[vdW-DF-C09] TiNbZrS3Se3 (space group No. 146): average DOS within approximately ±0.2 eV of the Fermi level = 0.493 states/eV per atom
[PET-MAD-S 1.6 (machine-learned potential)] MgLa2 (space group No. 139), P = 3 GPa: atomic volume = 30 Å³/atom
[vdW-DF3-opt1] CoNiAgAl3 (space group No. 139): average DOS within approximately ±0.4 eV of the Fermi level = 0.487 states/eV per atom
[r2SCAN] RuCo2IrRh2Al6 (space group No. 25), ordering with Pmm2 symmetry, 17% of pairs unlike: lattice parameter along the a axis = 2.951 angstrom, lattice parameter b = 5.883 angstrom, cell length c = 8.749 angstrom, volumetric mass density = 8.514 g cm⁻³, mean nearest-neighbour distance = 2.520 angstrom
[PBEsol] NiAs-type BeTe (space group P63/mmc), at 5 GPa: average DOS within approximately ±0.2 eV of the Fermi level = 0.161 states/eV per atom, Fermi-surface average of vF = 6.249 10⁵ m/s
[HSE06] MgPb3Sn2Se6 (space group P3m1), -1% uniaxial strain along [11-20]: theoretical minimum direct band gap = 0.382 eV
[PBEsol] AgCu7 (space group No. 225): volumetric mass density = 9.485 g cm⁻³, mean nearest-neighbour distance = 2.577 angstrom, lattice parameter along the a axis = 7.288 angstrom, mean bond length between the Ag site and its 12 nearest neighbours = 2.577 angstrom
[r2SCAN] D022 vanadium trialuminide: atomic volume = 14 Å³/atom
[vdW-DF3-opt2] SrCoHgGa2 (space group No. 123): atomic volume = 21 Å³/atom
[HSE06] Nb10W (space group C2/m): formation energy from the elements = 0.0 eV atom⁻¹
[r2SCAN+rVV10] Al2CuInO5 (space group No. 156), with the lattice vectors of Sc2CuInO5: magnetic moment per atom = 0.0 μ_B/atom
[HSE06] HCoOCl (space group No. 186), ↑↓↑↓ spin order: largest on-site spin moment = 2.573 μB, energy relative to the state initialized with parallel spins = -2.257 meV per Co atom